Computed values

## BF3 adsorbed on bare Mo(110), coverage 0.89 per nm², intact
rev-vdW-DF2 results
shortest B-Mo bond length between adsorbate and surface: 2.48 Å